MnS6F2 [C2/m], (010) biaxial strain, ε = -3.6%; LDA+U; net moment: 0.56 μB/atom
ErNiGa5 [P4/mmm]; PBEsol; net moment: 0.33 μB/atom
FePt6Ni [P4/mmm], +1.5% biaxial strain in the (001) plane; r2SCAN; net moment: 0.24 μB/atom
BaMn2Ge2 [I4/mmm]; MVS; net moment: 1.38 μB/atom
Mg2MnWO6 [P21/c], spins ferromagnetic; PBEsol+U; net moment: 0.50 μB/atom
Ru7Co3 [P-6m2]; r2SCAN (remark: doubtful); net moment: 0.51 μB/atom
LaCrCl2F4 [I4/mmm], (001) biaxial strain, ε = +2%; r²SCAN+rVV10; net moment: 0.38 μB/atom
LaSm3N4 [Pm-3m]; HSE06; net moment: 1.88 μB/atom
MnCo2Al3 [P4/mmm]; MS-B86bl; net moment: 0.27 μB/atom
MnIrCoSn [F-43m]; LDA (VWN); net moment: 1.25 μB/atom
MnAu2 [I4/mmm]; LDA; net moment: 1.27 μB/atom; vs expt.: saturation moment per atom 1.13 μB (tetragonal, in a saturating field, field-induced ferromagnetic state, fields up to 300 kOe, pulsed-field magnetization)
EuZnSbF [P4/nmm]; r2SCAN; net moment: 1.74 μB/atom